Relaxed structures from a DFT study of interstitial O near the interface of amorphous Al2O3 on amorphous In3GaZn2O8

They can include metastable forms and reference structures, such as a clean host or a free molecule. Learned potentials proposed many of the starting structures, and made any amorphous part.

A periodic cell (Al52Ga10In30O159Zn20), relaxed in r2SCAN:
271
Lattice="11 0 0 0 11 0 0 0 26.1985" pbc="T T T"
O 7.547 9.447 0.237
O 0.287 10.082 0.181
In 8.211 3.516 0.368
O 5.509 7.137 0.61
Zn 3.599 0.243 0.722
In 2.585 3.657 0.701
Zn 6.906 0.216 0.77
O 9.041 5.268 0.948
Ga 5.732 5.255 1.062
In 10.87 6.227 1.095
O 1.292 7.828 1.137
In 9.407 9.184 1.087
O 5.993 3.172 1.153
In 3.433 7.423 1.171
O 3.84 5.196 1.421
Zn 0.058 2.221 1.548
O 9.204 2.293 1.68
O 3.291 9.608 1.744
O 3.422 1.906 1.794
Zn 1.34 9.706 2.015
O 5.9 0.048 2.422
O 9.502 7.53 2.411
O 1.369 3.296 2.488
O 0.905 0.652 2.557
O 8.876 10.561 2.588
O 6.546 5.635 2.748
In 5.333 2.05 2.787
Zn 8.478 5.748 2.752
O 0.854 5.815 2.944
O 4.041 7.229 3.234
Ga 2.31 1.701 3.365
Zn 4.064 5.117 3.412
Ga 10.344 0.128 3.549
Zn 8.845 2.755 3.496
In 4.329 9.554 3.558
O 0.198 9.474 3.714
O 7.169 1.964 3.931
O 0.747 6.905 3.912
O 9.448 4.516 4.009
O 3.614 0.498 4.192
O 4.714 3.485 4.166
Ga 10.109 7.888 4.172
In 7.283 10.712 4.165
In 0.64 4.223 4.335
O 6.154 8.951 4.27
In 6.327 6.895 4.531
O 10.066 1.585 4.584
Zn 2.611 7.116 4.585
O 2.648 5.233 4.861
O 1.821 2.504 5.006
O 8.506 7.187 4.996
O 3.031 8.857 5.273
Zn 1.205 9.493 5.4
In 6.307 2.907 5.602
O 8.864 10.206 5.573
O 6.83 5.035 5.67
O 6.339 0.516 5.98
Zn 4.299 0.551 6.006
In 8.946 5.03 6.044
O 10.809 8.173 5.984
In 3.121 3.888 6.269
O 0.099 4.862 6.267
O 5.069 6.921 6.258
In 9.181 1.099 6.461
Zn 1.23 1.542 6.608
O 4.537 2.41 6.64
O 8.129 2.987 6.732
In 8.852 8.442 6.889
O 1.201 10.64 6.908
Zn 0.389 6.584 7.02
In 3.948 8.337 7.182
Zn 5.841 5.495 7.316
O 10.631 2.011 7.527
O 9.347 6.44 7.645
O 4.3 10.383 7.636
O 2.136 2.829 7.81
O 1.81 7.755 7.871
O 7.134 8.759 8.016
In 6.43 10.8 7.999
O 4.168 4.735 8.112
Ga 0.929 9.442 8.238
O 8.373 0.566 8.361
In 4.025 2.551 8.733
In 7.798 2.792 8.843
O 10.169 9.168 8.829
O 5.972 1.737 8.926
O 6.832 4.839 8.908
In 0.385 3.035 9.129
Zn 8.637 5.616 9.248
O 4.389 8.08 9.284
O 9.448 3.869 9.713
Zn 2.3 7.494 9.819
O 1.818 9.655 9.858
In 3.953 10.145 9.898
O 3.256 1.106 10.046
In 6.581 8.214 9.985
In 4.853 5.2 10.074
In 9.283 0.067 10.15
O 6.081 10.263 10.213
O 10.852 1.355 10.399
O 1.839 3.744 10.422
O 8.515 7.207 10.423
Ga 10.172 8.052 10.371
O 0.547 6.907 10.634
Zn 1.486 0.435 10.684
O 4.654 3.252 10.745
Zn 5.99 1.623 10.931
O 7.978 1.663 10.867
O 3.221 6.309 11.065
O 6.034 6.498 11.174
O 9.858 9.522 11.534
Ga 3.013 2.736 11.574
In 9.252 2.936 11.856
In 1.444 5.307 11.864
O 3.736 9.544 12.021
Zn 7.893 6.362 12.145
O 2.099 1.285 12.341
In 4.495 7.486 12.3
O 10.841 4.017 12.442
O 7.964 4.513 12.607
O 6.264 8.595 12.641
O 5.306 1.244 12.689
Zn 5.517 10.361 12.788
O 2.903 4.067 12.86
O 10.012 1.396 13.306
Ga 9.918 8.964 13.306
O 8.702 7.556 13.498
Ga 0.83 1.437 13.615
In 2.45 9.472 13.644
O 0.621 8.374 13.729
O 0.921 5.656 14.042
O 3.4 7.533 14.003
Ga 5.884 2.059 14.204
Al 10.956 4.221 14.17
O 5.679 3.904 14.252
Al 7.527 4.207 14.289
Zn 3.842 4.49 14.372
O 7.695 2.408 14.476
In 7.128 8.508 14.565
O 1.298 10.941 14.582
O 6.333 10.447 14.667
O 0.922 2.875 14.751
O 9.395 9.917 14.825
Al 0.747 7.093 14.953
O 9.444 4.486 15.06
In 9.142 1.073 15.215
O 7.275 5.702 15.352
O 3.064 9.392 15.718
Al 3.634 7.641 15.848
O 5.233 1.573 15.924
O 4.036 5.771 15.899
O 10.205 7.254 15.861
O 5.611 7.682 15.927
Al 8.96 5.98 15.959
O 1.916 6.903 16.229
Al 6.131 0.062 16.282
O 2.993 3.532 16.289
Al 9.755 8.957 16.313
Al 1.813 10.524 16.269
Al 5.757 5.853 16.381
Al 1.22 2.647 16.512
O 8.07 8.451 16.618
O 10.381 2.06 16.706
Al 2.361 5.202 16.689
O 7.816 0.392 16.784
O 2.052 1.143 16.877
Al 4.526 2.874 16.948
O 0.276 9.723 16.935
O 0.63 4.33 17.034
O 5.72 4.186 17.218
Al 9.764 3.599 17.372
O 5.484 9.849 17.388
O 8.874 5.182 17.541
Al 6.522 8.277 17.479
O 8.024 2.898 17.808
O 3.847 7.754 17.863
O 6.598 6.416 17.961
Al 7.248 4.468 18.109
O 2.575 10.261 18.216
Al 7.897 1.242 18.327
Al 4.072 9.41 18.336
O 4.187 2.043 18.446
O 2.529 5.314 18.447
Al 2.524 1.144 18.704
Al 0.819 9.63 18.67
O 1.413 2.592 18.792
Al 2.69 6.975 18.945
Al 1.081 4.39 19.075
O 6.449 0.628 19.15
O 10.177 3.513 19.175
O 1.308 8.014 19.167
O 6.805 8.567 19.235
O 10.126 9.104 19.258
O 9.303 0.901 19.353
O 0.766 0.227 19.544
Al 10.861 1.87 19.516
O 0.015 5.774 19.451
Al 7.186 6.836 19.686
O 7.475 4.763 19.867
Al 10.638 7.458 19.912
Al 5.052 1.574 19.952
Al 9.409 5.056 19.955
O 8.895 6.83 20.049
O 4.506 9.387 20.13
Al 9.445 10.368 20.24
Al 6.351 10.024 20.268
O 3.325 0.91 20.394
O 3.394 6.806 20.554
O 5.881 2.869 20.947
O 1.801 4.334 20.901
O 5.899 6.422 20.861
O 7.941 10.227 21.057
O 0.403 1.925 21.259
Al 6.104 4.668 21.305
Al 4.789 7.79 21.3
Al 0.924 0.211 21.449
O 5.547 0.399 21.37
O 2.05 9.84 21.528
Al 3.764 10.508 21.461
O 9.815 4.645 21.64
Al 2.91 5.515 21.643
O 0.121 7.452 21.63
O 10.384 10.409 21.709
O 6.124 8.813 21.965
Al 1.34 3.108 22.084
O 4.329 4.588 22.197
Al 6.463 1.718 22.277
Al 1.679 8.171 22.381
Al 0.084 5.768 22.534
O 3.586 8.285 22.592
Al 7.518 9.579 22.638
O 8.131 2.283 22.67
O 7.155 4.857 22.814
O 1.855 6.317 22.812
O 2.74 2.415 22.983
Al 8.779 4.066 22.961
O 3.965 10.915 23.268
O 0.992 0.444 23.39
O 0.633 4.054 23.354
O 8.931 8.876 23.447
Al 10.392 9.971 23.389
Al 4.106 3.41 23.507
O 7.014 0.079 23.565
O 5.553 2.396 23.673
O 9.807 5.896 23.788
Al 2.633 0.857 23.852
O 0.719 8.839 23.854
O 4.955 6.424 24.049
Al 8.471 1.444 24.229
Al 6.495 5.741 24.224
Al 4.099 7.89 24.22
Al 5.386 10.778 24.327
Al 9.181 7.371 24.407
O 9.786 0.287 24.511
O 9.308 3.344 24.585
O 7.497 7.09 24.844
O 5.35 9.08 24.814
Al 0.041 3.769 24.964
Al 0.502 0.552 25.283
O 3.952 3.361 25.289
O 2.783 8.021 25.36
O 2.322 0.509 25.509
O 6.503 4.565 25.541
O 7.431 1.761 25.642
Al 5.644 2.583 25.588
Al 1.025 8.49 25.614
O 5.168 0.738 25.801
O 0.433 2.243 25.803
O 10.228 7.769 25.784
Al 6.499 8.187 25.839
O 0.909 4.802 26.114

A periodic cell (Al52Ga10In30O159Zn20, charge -1, net moment 1 μB), relaxed in r2SCAN:
271
Lattice="11 0 0 0 11 0 0 0 26.1985" pbc="T T T"
O 7.678 9.676 0.208
O 0.341 10.038 0.208
In 8.181 3.56 0.402
In 2.783 3.812 0.642
Zn 3.602 0.299 0.756
O 5.632 7.516 0.762
O 9.328 5.136 1.042
Zn 7.534 0.478 1.142
O 6.028 3.073 1.061
Ga 5.909 5.659 1.075
In 3.464 7.485 1.107
In 9.421 9.013 1.102
O 4.103 5.382 1.204
O 1.276 7.668 1.162
Zn 10.889 2.063 1.557
In 0.273 5.801 1.569
O 8.927 2.039 1.653
O 3.246 9.667 1.768
O 3.286 2.001 1.903
Zn 1.303 9.69 1.986
O 5.984 0.153 2.415
O 2.072 4.694 2.428
O 0.201 3.663 2.539
O 9.382 7.507 2.5
O 0.846 0.672 2.639
O 8.883 10.485 2.6
Zn 8.56 5.702 2.737
In 5.367 2.137 2.754
O 6.637 5.716 2.782
O 3.859 7.217 3.19
Zn 3.836 5.109 3.317
Ga 2.333 1.518 3.463
Zn 8.925 2.752 3.495
In 4.245 9.409 3.596
O 0.24 9.363 3.697
Ga 10.29 10.987 3.684
O 0.486 6.476 3.751
O 7.185 2.013 3.969
O 4.673 3.558 4.154
O 9.31 4.517 4.153
Ga 10.14 7.721 4.197
O 6.113 8.917 4.242
In 7.225 10.694 4.167
O 3.56 0.351 4.278
Zn 2.256 7.098 4.327
In 0.614 4.402 4.457
O 10.049 1.523 4.618
In 6.385 6.873 4.589
O 1.806 2.548 4.907
O 2.573 5.356 5.076
O 8.496 7.17 5.123
O 2.949 8.691 5.261
Zn 1.187 9.446 5.424
O 8.905 10.194 5.519
In 6.314 2.937 5.598
O 6.787 5.016 5.739
Zn 4.339 0.498 6.037
O 6.375 0.471 6.011
O 10.828 8.101 5.994
In 3.189 3.848 6.197
In 8.896 5.036 6.151
O 5.227 7.01 6.367
In 9.113 1.098 6.464
Zn 1.192 1.551 6.521
O 0.034 4.788 6.452
O 4.566 2.369 6.625
O 8.108 2.983 6.794
In 8.864 8.44 6.894
O 1.252 10.63 6.891
Zn 0.382 6.545 7.111
In 3.874 8.271 7.166
Zn 5.837 5.507 7.381
O 10.636 1.88 7.554
O 4.294 10.323 7.638
O 2.138 2.807 7.736
O 9.344 6.467 7.734
O 1.785 7.755 7.92
In 6.414 10.774 8.036
O 4.177 4.705 8.136
O 7.198 8.788 8.087
Ga 0.935 9.467 8.245
O 8.345 0.565 8.376
In 4 2.55 8.722
O 10.176 9.196 8.842
O 5.938 1.714 8.943
In 7.766 2.78 8.882
O 6.833 4.824 8.968
In 0.385 3.042 9.058
Zn 8.636 5.605 9.308
O 4.368 8.064 9.301
O 9.457 3.853 9.712
Zn 2.296 7.5 9.849
O 1.797 9.672 9.879
In 3.929 10.134 9.892
O 3.23 1.102 10.029
In 6.565 8.204 10.004
In 9.297 0.068 10.134
In 4.845 5.183 10.1
O 6.046 10.253 10.252
O 10.83 1.396 10.423
O 1.826 3.734 10.396
Ga 10.162 8.058 10.371
O 8.508 7.212 10.464
Zn 1.46 0.459 10.678
O 0.537 6.913 10.651
O 4.641 3.233 10.756
Zn 5.97 1.605 10.941
O 7.965 1.654 10.88
O 3.211 6.296 11.084
O 6.024 6.486 11.2
O 9.857 9.529 11.54
Ga 2.995 2.732 11.565
In 9.284 2.918 11.832
In 1.433 5.296 11.857
O 3.729 9.537 12.025
Zn 7.892 6.353 12.17
O 2.096 1.282 12.341
In 4.486 7.482 12.309
O 10.846 4.015 12.456
O 7.981 4.499 12.609
O 5.297 1.236 12.705
O 6.259 8.588 12.657
Zn 5.52 10.355 12.778
O 2.891 4.058 12.858
O 10.02 1.396 13.317
Ga 9.919 8.965 13.309
O 8.704 7.556 13.516
Ga 0.837 1.439 13.625
In 2.45 9.475 13.648
O 0.622 8.377 13.736
O 0.923 5.658 14.048
O 3.393 7.533 14.01
Ga 5.887 2.051 14.213
O 5.679 3.898 14.247
Al 10.962 4.221 14.183
Al 7.532 4.199 14.289
Zn 3.838 4.476 14.37
O 7.695 2.404 14.493
In 7.132 8.519 14.573
O 1.305 10.944 14.591
O 6.344 10.459 14.673
O 0.931 2.875 14.761
O 9.399 9.918 14.83
Al 0.752 7.095 14.957
O 9.448 4.485 15.071
In 9.15 1.076 15.223
O 7.277 5.697 15.35
O 3.073 9.395 15.72
O 5.239 1.575 15.937
O 4.039 5.771 15.895
O 10.211 7.256 15.868
Al 3.637 7.641 15.851
O 5.616 7.681 15.926
Al 8.96 5.986 15.96
O 1.921 6.908 16.233
Al 6.145 0.069 16.293
O 3.001 3.535 16.29
Al 9.762 8.96 16.319
Al 1.826 10.528 16.277
Al 5.76 5.851 16.38
Al 1.225 2.653 16.527
O 8.075 8.449 16.621
O 10.386 2.069 16.709
Al 2.361 5.205 16.689
O 7.832 0.395 16.791
O 2.061 1.149 16.879
O 0.284 9.729 16.935
Al 4.53 2.877 16.958
O 0.633 4.343 17.019
O 5.726 4.187 17.222
Al 9.771 3.612 17.371
O 5.491 9.848 17.384
O 8.877 5.193 17.545
Al 6.525 8.274 17.479
O 8.032 2.91 17.811
O 3.853 7.756 17.86
O 6.598 6.416 17.961
Al 7.251 4.478 18.12
O 2.585 10.266 18.208
Al 7.909 1.255 18.332
Al 4.078 9.413 18.332
O 2.534 5.318 18.446
O 4.188 2.055 18.457
Al 2.524 1.152 18.713
Al 0.829 9.644 18.672
O 1.419 2.61 18.776
Al 2.691 6.979 18.943
O 6.452 0.647 19.134
Al 1.09 4.402 19.091
O 10.19 3.527 19.172
O 1.313 8.023 19.153
O 6.8 8.567 19.23
O 10.138 9.123 19.256
O 9.32 0.919 19.351
O 0.024 5.789 19.44
O 0.79 0.248 19.533
Al 10.875 1.886 19.524
Al 7.19 6.84 19.693
O 7.485 4.783 19.875
Al 9.416 5.074 19.948
Al 10.647 7.472 19.908
Al 5.063 1.596 19.965
O 8.904 6.85 20.032
O 4.5 9.397 20.12
Al 9.461 10.388 20.242
Al 6.351 10.031 20.263
O 3.313 0.934 20.402
O 3.395 6.811 20.549
O 1.81 4.342 20.912
O 5.904 6.432 20.872
O 5.902 2.882 20.964
O 7.948 10.249 21.032
O 5.545 0.408 21.343
O 0.435 1.94 21.256
Al 4.789 7.806 21.286
Al 6.112 4.684 21.352
Al 0.961 0.225 21.457
O 2.067 9.829 21.513
Al 3.769 10.532 21.456
O 9.818 4.67 21.624
O 0.133 7.461 21.621
Al 2.912 5.53 21.656
O 10.412 10.437 21.697
O 6.134 8.829 21.925
Al 1.341 3.128 22.112
O 4.349 4.627 22.209
Al 6.521 1.696 22.287
Al 1.685 8.178 22.393
Al 0.067 5.783 22.535
O 3.602 8.253 22.601
Al 7.52 9.602 22.62
O 8.17 2.344 22.66
O 1.842 6.315 22.82
O 7.132 4.913 22.89
O 2.753 2.469 23.017
Al 8.799 4.179 23.004
O 3.951 10.936 23.245
O 1.036 0.454 23.382
O 0.583 4.053 23.366
O 8.953 8.903 23.378
Al 10.406 9.98 23.376
O 6.995 0.107 23.491
Al 4.167 3.425 23.503
O 5.582 2.378 23.654
O 9.713 5.923 23.725
Al 2.656 0.9 23.881
O 0.724 8.836 23.852
Al 8.573 1.558 24.228
O 4.931 6.422 24.202
Al 4.114 7.923 24.243
Al 6.532 5.871 24.302
Al 5.391 10.828 24.299
Al 9.18 7.426 24.391
O 9.817 0.302 24.486
O 9.314 3.389 24.602
O 7.479 7.299 24.821
O 5.364 9.136 24.758
Al 0.058 3.748 25.014
Al 0.51 0.528 25.303
O 4.071 3.372 25.271
O 2.772 8.082 25.361
O 2.309 0.617 25.543
O 7.446 1.802 25.563
Al 5.653 2.407 25.601
Al 0.963 8.384 25.635
O 10.214 7.786 25.745
O 5.067 0.726 25.756
O 6.743 4.915 25.758
O 0.283 2.191 25.864
Al 6.572 8.459 25.855
O 1.054 4.774 26.03

A periodic cell (Al52Ga10In30O159Zn20, charge +1, net moment 1 μB), relaxed in r2SCAN:
271
Lattice="11 0 0 0 11 0 0 0 26.1985" pbc="T T T"
O 7.539 9.438 0.247
O 0.293 10.082 0.19
In 8.232 3.507 0.357
O 5.52 7.128 0.636
Zn 3.601 0.239 0.716
In 2.591 3.655 0.698
Zn 6.891 0.206 0.761
O 9.037 5.262 0.967
Ga 5.739 5.243 1.069
In 10.863 6.229 1.091
O 1.294 7.822 1.147
In 9.406 9.186 1.077
O 5.997 3.171 1.163
In 3.437 7.415 1.171
O 3.843 5.189 1.435
Zn 0.076 2.225 1.541
O 9.224 2.296 1.691
O 3.292 9.606 1.745
O 3.43 1.899 1.799
Zn 1.34 9.703 2.008
O 5.902 0.041 2.43
O 9.488 7.535 2.417
O 1.385 3.289 2.507
O 0.914 0.651 2.566
O 8.877 10.561 2.585
In 5.337 2.051 2.789
O 6.539 5.622 2.773
Zn 8.473 5.746 2.761
O 0.844 5.817 2.946
O 4.031 7.23 3.25
Ga 2.32 1.696 3.364
Zn 4.055 5.108 3.416
Ga 10.351 0.125 3.534
Zn 8.857 2.748 3.498
In 4.314 9.549 3.558
O 0.197 9.467 3.716
O 7.176 1.964 3.932
O 9.458 4.508 4.023
O 0.71 6.869 3.953
In 7.279 10.693 4.136
O 3.632 0.501 4.203
O 4.702 3.476 4.191
Ga 10.089 7.895 4.168
In 0.645 4.224 4.334
O 6.121 8.959 4.328
In 6.307 6.89 4.528
O 10.066 1.556 4.61
Zn 2.586 7.117 4.578
O 2.634 5.228 4.869
O 1.827 2.493 5.018
O 8.491 7.162 4.999
O 2.993 8.864 5.285
Zn 1.174 9.494 5.417
O 8.85 10.149 5.546
In 6.32 2.902 5.605
O 6.825 5.012 5.694
Zn 4.346 0.544 5.997
O 6.412 0.548 6.003
In 8.941 5.039 6.038
O 10.796 8.155 5.986
In 3.142 3.867 6.252
O 0.102 4.827 6.297
O 5.045 6.886 6.252
In 9.108 1.037 6.423
Zn 1.208 1.557 6.593
O 4.546 2.394 6.656
O 8.176 2.983 6.736
In 8.842 8.416 6.889
O 1.006 10.686 6.906
Zn 0.387 6.574 7.024
In 3.95 8.331 7.165
Zn 5.828 5.484 7.326
O 10.579 2.171 7.429
O 9.35 6.423 7.648
O 4.315 10.377 7.61
O 2.107 2.795 7.815
O 1.797 7.771 7.855
O 7.125 8.749 8.001
In 6.446 10.793 8.011
O 4.153 4.705 8.113
Ga 0.899 9.446 8.243
O 8.408 0.572 8.354
In 4.034 2.538 8.738
In 7.806 2.792 8.849
O 10.149 9.149 8.833
O 5.993 1.732 8.932
O 6.827 4.828 8.906
In 0.401 3.112 9.164
Zn 8.629 5.614 9.254
O 4.399 8.068 9.258
O 9.456 3.866 9.715
Zn 2.29 7.504 9.808
O 1.836 9.641 9.833
In 3.977 10.114 9.892
O 3.311 1.077 10.032
In 6.581 8.2 9.97
O 10.939 1.26 10.114
In 4.831 5.202 10.08
In 9.287 0.056 10.165
O 6.108 10.254 10.197
O 1.881 3.784 10.417
O 8.508 7.205 10.421
Ga 10.165 8.046 10.378
Zn 1.545 0.435 10.649
O 0.54 6.897 10.617
O 4.66 3.249 10.744
Zn 5.993 1.591 10.928
O 8.004 1.66 10.861
O 3.216 6.329 11.057
O 6.023 6.501 11.162
O 9.868 9.527 11.533
Ga 3.031 2.773 11.597
In 9.172 2.971 11.926
In 1.443 5.335 11.874
O 3.738 9.545 12.016
Zn 7.871 6.406 12.159
O 2.067 1.329 12.29
In 4.497 7.482 12.31
O 10.841 3.99 12.41
O 7.914 4.549 12.593
O 6.262 8.589 12.649
O 5.304 1.243 12.684
Zn 5.505 10.356 12.816
O 2.914 4.103 12.869
O 10.01 1.376 13.258
Ga 9.919 8.984 13.315
O 8.702 7.58 13.498
Ga 0.824 1.444 13.599
In 2.452 9.462 13.646
O 0.619 8.383 13.724
O 0.889 5.676 14.005
O 3.397 7.526 14.005
Al 10.946 4.229 14.143
Ga 5.887 2.063 14.198
O 5.676 3.904 14.256
Al 7.513 4.233 14.287
O 7.711 2.419 14.408
Zn 3.842 4.497 14.4
In 7.123 8.509 14.58
O 1.32 10.96 14.563
O 0.913 2.885 14.728
O 6.332 10.454 14.668
O 9.404 9.936 14.829
Al 0.736 7.099 14.947
O 9.419 4.513 14.993
In 9.135 1.082 15.202
O 7.264 5.726 15.344
O 3.058 9.393 15.713
O 5.24 1.584 15.916
O 4.037 5.781 15.916
Al 8.959 5.98 15.941
O 10.195 7.264 15.855
Al 3.629 7.643 15.858
O 5.607 7.694 15.936
O 1.907 6.895 16.215
Al 6.128 0.069 16.286
O 2.994 3.539 16.275
Al 9.754 8.968 16.321
Al 1.816 10.534 16.265
Al 5.758 5.868 16.394
Al 1.212 2.655 16.492
O 8.065 8.476 16.619
O 10.371 2.075 16.677
Al 2.354 5.204 16.698
O 7.813 0.41 16.774
O 2.043 1.156 16.87
Al 4.529 2.883 16.944
O 0.28 9.731 16.929
O 0.626 4.329 17.025
O 5.728 4.193 17.215
Al 9.766 3.592 17.4
O 5.48 9.857 17.391
O 8.874 5.172 17.514
Al 6.524 8.289 17.487
O 8.027 2.898 17.82
O 3.837 7.762 17.863
O 6.606 6.425 17.964
Al 7.254 4.471 18.112
O 2.576 10.272 18.206
Al 7.899 1.242 18.331
Al 4.069 9.417 18.341
O 4.188 2.049 18.437
O 2.525 5.316 18.452
Al 2.524 1.152 18.701
Al 0.82 9.634 18.668
O 1.409 2.594 18.801
Al 2.69 6.977 18.952
Al 1.087 4.389 19.094
O 6.45 0.629 19.151
O 10.177 3.512 19.191
O 1.31 8.018 19.167
O 6.808 8.573 19.241
O 10.127 9.104 19.251
O 9.308 0.899 19.351
Al 10.866 1.869 19.534
O 0.015 5.772 19.458
O 0.77 0.226 19.55
Al 7.193 6.842 19.692
Al 5.053 1.58 19.946
O 7.484 4.769 19.868
Al 10.643 7.46 19.916
Al 9.412 5.059 19.98
O 8.901 6.834 20.058
O 4.508 9.391 20.134
Al 9.448 10.365 20.24
Al 6.354 10.03 20.274
O 3.333 0.914 20.387
O 3.398 6.807 20.556
O 5.882 2.878 20.941
O 1.808 4.332 20.908
O 5.904 6.428 20.867
O 7.945 10.229 21.062
O 0.407 1.922 21.271
Al 6.106 4.675 21.308
Al 4.791 7.795 21.301
O 5.552 0.407 21.375
Al 0.926 0.206 21.454
O 2.061 9.842 21.536
Al 3.77 10.517 21.461
Al 2.916 5.516 21.649
O 0.131 7.451 21.633
O 9.817 4.642 21.66
O 10.388 10.4 21.71
O 6.123 8.82 21.97
Al 1.35 3.105 22.09
O 4.336 4.592 22.204
Al 6.457 1.732 22.269
Al 1.687 8.169 22.385
Al 0.094 5.768 22.547
O 3.591 8.273 22.599
Al 7.525 9.571 22.639
O 8.13 2.268 22.677
O 7.16 4.849 22.818
O 1.863 6.317 22.82
O 2.75 2.409 22.986
Al 8.776 4.04 22.965
O 3.971 10.91 23.27
O 0.993 0.44 23.396
O 0.65 4.053 23.361
O 8.936 8.867 23.448
Al 10.397 9.961 23.39
Al 4.11 3.411 23.512
O 7.026 0.064 23.584
O 5.559 2.398 23.677
O 9.837 5.902 23.813
Al 2.637 0.851 23.854
O 0.725 8.835 23.861
O 4.96 6.412 24.08
Al 8.444 1.393 24.225
Al 6.503 5.731 24.231
Al 4.099 7.878 24.225
Al 5.388 10.765 24.33
Al 9.186 7.369 24.413
O 9.786 0.271 24.518
O 9.312 3.351 24.591
O 5.347 9.07 24.826
O 7.503 7.081 24.852
Al 0.044 3.772 24.963
Al 0.502 0.551 25.279
O 3.959 3.36 25.296
O 2.785 8.013 25.369
O 2.323 0.507 25.512
O 6.512 4.552 25.549
Al 5.652 2.584 25.591
Al 1.03 8.488 25.619
O 7.435 1.753 25.652
O 5.173 0.733 25.803
O 0.438 2.242 25.803
O 10.228 7.774 25.795
Al 6.498 8.173 25.844
O 0.909 4.794 26.132
